Calculated properties

| Compound | Symmetry | Functional | Remark | E_f [eV/atom] | experiment |
|---|---|---|---|---|---|
| Cs2PdO2 | Cmc21 | MACE-MPA-0 (machine-learned potential) | - | -1.0 | - |
| trigonal TaSi4C5 | P3m1, No. 156 | vdW-DF-cx | - | -0.1 | - |
| scheelite-type ScVO4 | - | optB88-vdW | doubtful: it includes the strain energy of another functional's geometry | -3.1 | - |
| trigonal CdP2 | P-3m1, No. 164 | rVV10 | - | 0.1 | - |
| Pt2GeSi | Pmn21 | DFT-r2SCAN | - | -0.6 | - |
| cubic TaRu3 | Pm-3m, No. 221 | DFT-HSE06 | doubtful: it includes the strain energy of another functional's geometry | -0.3 | - |
| tetragonal HfThI8 | I-4m2, No. 119 | DFT-r2SCAN | - | -1.3 | - |
| monoclinic La2Hf2O7 | C2/m, No. 12 | OFR2 | doubtful: it includes the strain energy of another functional's geometry | -3.5 | - |
| cubic HfTi3CN3 | Pm-3m, No. 221 | DFT-r2SCAN | - | -1.8 | - |
| rhombohedral Cd4MnSeTe4 | R3m, No. 160 | PET-OMat-S (machine-learned potential) | not the ground state | -0.4 | - |
| rhombohedral NiAuIn2 | R3m, No. 160 | DFT-r2SCAN | - | 0.1 | - |
| tetragonal LaCu2HgSi | I4mm, No. 107 | PET-OMat-S (machine-learned potential) | - | -0.4 | - |
| orthorhombic LiCaZn4Ga2Al2 | C222, No. 21 | optPBE-vdW | - | -0.2 | - |
| tetragonal Hf5Pt3 | P-4m2, No. 115 | LAK | doubtful: it includes the strain energy of another functional's geometry | -0.7 | - |
| tetragonal Ca4Mg4SnGe3 | I4mm, No. 107 | r2SCAN+SOC | - | -0.6 | - |
| cubic Pt7In | Fm-3m, No. 225 | DFT-PBEsol | - | -0.2 | - |
| rhombohedral Mg2Cd3S3Se2 | R3m, No. 160 | MACE-MPA-0 (machine-learned potential) | - | -0.9 | - |
| tetragonal TiRu2Ge | P4/mmm, No. 123 | MS2 | - | -0.7 | - |
| monoclinic Mg3Zn3S2Te3Se | Cm, No. 8 | DFT-HSE06 | - | -1.0 | - |
| orthorhombic MgGa2Se4 | Cmcm, No. 63 | DFT-r2SCAN | - | -0.7 | - |
| tetragonal ZrTa2Al4 | I4/mmm, No. 139 | rev-vdW-DF2 | - | -0.4 | - |
| Au2AlGaS4 | I-4 | r2SCAN+D4 | doubtful: it includes the strain energy of another functional's geometry | -0.6 | - |
| orthorhombic ScPb2TaO6 | Amm2, No. 38 | LAK | doubtful: it includes the strain energy of another functional's geometry | -2.7 | - |
| CrVO4-type GaPO4 | - | DFT-PBEsol | - | -2.1 | GaPO4 (trigonal, P3121): formation enthalpy = -1413 kJ/mol |
| orthorhombic RbO2Cl | Cmcm, No. 63 | DFT-r2SCAN | - | -0.8 | - |
| orthorhombic CsTlSiCl5Br | Imm2, No. 44 | DFT-PBEsol | - | -1.3 | - |
| KLiZrF6 | P312 | PET-MAD-S 1.6 (machine-learned potential) | - | -3.7 | - |
| monoclinic CdPb2SnTe4 | P2/m, No. 10 | PET-MAD-S 1.6 (machine-learned potential) | - | -0.4 | - |
| tetragonal Li2BaP2 | I4/mmm, No. 139 | DFT-PBEsol | - | -0.9 | - |
| tetragonal CoNiCd2 | P4/mmm, No. 123 | RPA@PBEsol | doubtful: it includes the strain energy of another functional's geometry | 0.2 | - |
| tetragonal In2GaAs3 | I-4m2, No. 119 | DFT-r2SCAN | - | -0.4 | - |
| rhombohedral Ca2BiI | R-3m, No. 166 | DFT-r2SCAN | - | -1.4 | - |